Computed values

compound  symmetry  system  theory  remark  result
Cu6Zn3As4S12  R3  Se on As's site, site 9b at 0.16 0.12 1.0  hybrid DFT (HSE06)  -  ε(+1/0) − E_v 0.28 eV; E_c − ε(+1/0) 1.36 eV; ε(0/-1) − E_v 0.64 eV; E_c − ε(0/-1) 0.99 eV; ε(-1/-3) − E_v 1.47 eV; E_c − ε(-1/-3) 0.17 eV
Bi2(SeO3)3  P2_1/c  lithium interstitial (Li_{i}), at the chemical potential limit most favorable to the defect  r²SCAN with HSE06 band edges  further charges may be stable  defect formation energy at mid-gap 0.73 eV
BaAl2O(BO3)2  R32  substitutional nitrogen impurity at the oxygen site (N_{O}), 18f lattice site located at 0.03, 0.57, 0.93  r²SCAN with HSE06 band edges  -  ε(+1/0) − E_v 0.96 eV; E_c − ε(+1/0) 5.43 eV; ε(0/-1) − E_v 3.17 eV; E_c − ε(0/-1) 3.21 eV
Ag10Si3S11  P-1  silver-site vacancy (V_{Ag}), 2i site at (0.39, 0.97, 0.3)  r²SCAN with HSE06 band edges  -  ε(0/-1) − E_v 0.16 eV; E_c − ε(0/-1) 1.85 eV